First-principles data

## β-manganese(II) sulfide
DFT-r2SCAN results
elastic constant (C11): 74.8 GPa
elastic constant (C12): 52.4 GPa
elastic constant (C44): 25.0 GPa